DFT results

formula  symmetry  method  result
YRhPdSn  No. 216  r²SCAN  number of 5s electrons per tin atom in filled states 1.3; centre of gravity of the occupied Sn 5s states with respect to the Fermi energy -8.17 eV; number of 5p electrons per tin atom in filled states 2.8; centre of gravity of the occupied Sn 5p states with respect to the Fermi energy -3.38 eV
Ca2PuO6  No. 58  r²SCAN  number of 6d electrons per plutonium atom in filled states 1.7; DOS-weighted average of E − E_VBM over occupied Pu 6d states -3.38 eV; number of 5f electrons per plutonium atom in filled states 4.7; DOS-weighted average of E − E_VBM over occupied Pu 5f states -2.18 eV; number of 2p electrons per oxygen atom in filled states 4.7; DOS-weighted average of E − E_VBM over occupied O 2p states -2.02 eV
Mn2TiGa  P4/mmm  r²SCAN  number of 3d electrons per manganese atom in filled states 5.8; centre of gravity of the occupied Mn 3d states with respect to the Fermi energy -2.21 eV; number of 3d electrons per titanium atom in filled states 3.0; centre of gravity of the occupied Ti 3d states with respect to the Fermi energy -1.81 eV; number of 4s electrons per gallium atom in filled states 1.2; centre of gravity of the occupied Ga 4s states with respect to the Fermi energy -7.38 eV
Tl5SbS4Cl2  No. 38  r²SCAN+rVV10  number of 3p electrons per sulfur atom in filled states 4.6; DOS-weighted average of E − E_VBM over occupied S 3p states -2.18 eV; number of 3p electrons per chlorine atom in filled states 5.4; DOS-weighted average of E − E_VBM over occupied Cl 3p states -2.36 eV
Y2Pd4Au3  No. 12  r²SCAN  number of 4d electrons per yttrium atom in filled states 1.9; centre of gravity of the occupied Y 4d states with respect to the Fermi energy -3.11 eV; number of 4d electrons per palladium atom in filled states 9.4; centre of gravity of the occupied Pd 4d states with respect to the Fermi energy -2.73 eV; number of 5d electrons per gold atom in filled states 9.7; centre of gravity of the occupied Au 5d states with respect to the Fermi energy -4.58 eV
BaIn4Sn2  P42/mnm  r²SCAN  number of 5s electrons per tin atom in filled states 1.5; centre of gravity of the occupied Sn 5s states with respect to the Fermi energy -7.11 eV; number of 5p electrons per tin atom in filled states 2.9; centre of gravity of the occupied Sn 5p states with respect to the Fermi energy -2.73 eV
ZnC8O4F4·4H2O  P-1  r²SCAN+rVV10  number of 2p electrons per oxygen atom in filled states 4.9; DOS-weighted average of E − E_VBM over occupied O 2p states -3.75 eV; number of 2p electrons per fluorine atom in filled states 5.2; DOS-weighted average of E − E_VBM over occupied F 2p states -5.89 eV
VFePd4  No. 47  r²SCAN  number of 3d electrons per vanadium atom in filled states 3.7; centre of gravity of the occupied V 3d states with respect to the Fermi energy -2.02 eV; number of 3d electrons per iron atom in filled states 6.4; centre of gravity of the occupied Fe 3d states with respect to the Fermi energy -3.71 eV; number of 4d electrons per palladium atom in filled states 9.3; centre of gravity of the occupied Pd 4d states with respect to the Fermi energy -3.27 eV
SrZn7Al5  No. 44  r²SCAN  number of 3d electrons per zinc atom in filled states 10; centre of gravity of the occupied Zn 3d states with respect to the Fermi energy -7.91 eV; number of 3p electrons per aluminum atom in filled states 2.9; centre of gravity of the occupied Al 3p states with respect to the Fermi energy -4.09 eV
ZnNb2Se4  No. 12  r²SCAN  number of 3d electrons per zinc atom in filled states 10; centre of gravity of the occupied Zn 3d states with respect to the Fermi energy -7.69 eV; number of 4d electrons per niobium atom in filled states 4.2; centre of gravity of the occupied Nb 4d states with respect to the Fermi energy -2.64 eV; number of 4p electrons per selenium atom in filled states 4.5; centre of gravity of the occupied Se 4p states with respect to the Fermi energy -3.57 eV
Y7Pd2S2  No. 44  r²SCAN  number of 4d electrons per yttrium atom in filled states 2.0; centre of gravity of the occupied Y 4d states with respect to the Fermi energy -1.85 eV; number of 4d electrons per palladium atom in filled states 9.2; centre of gravity of the occupied Pd 4d states with respect to the Fermi energy -3.65 eV; number of 3p electrons per sulfur atom in filled states 4.7; centre of gravity of the occupied S 3p states with respect to the Fermi energy -4.97 eV
FeAl2Br8  No. 12  r²SCAN+U+rVV10  number of 3d electrons per iron atom in filled states 6.2; DOS-weighted average of E − E_VBM over occupied Fe 3d states -3.45 eV; number of 3p electrons per aluminum atom in filled states 1.6; number of 4p electrons per bromine atom in filled states 5.4; DOS-weighted average of E − E_VBM over occupied Br 4p states -1.65 eV